Calculated properties

r2SCAN with HSE06 band edges gives a Si antisite on the Ti site (SiTi) in SrTiSiO5 in C2/c, monoclinic (at the allowed chemical potentials that minimize its formation energy) (remark: further charges may be stable) a defect formation energy at the valence band maximum (q = 0) of 0.95 eV.
r²SCAN gives a neutral Pd vacancy in ScPd2Ag in P4/mmm (Pd-rich) an energy of formation with atoms fixed at their unrelaxed positions of 2.16 eV and a total magnetic moment change ΔM of 0.0 Bohr magnetons.